K1 La1 Te2 [R3̄m, no. 166]
functional: HSE
calculated bandgap energy: 2.3 eV

omega-phase zirconium
functional: PET-MAD-S 1.6 (machine-learned potential)
remark: without LO-TO splitting
maximum zone-center phonon frequency (no LO-TO splitting): 155 cm-1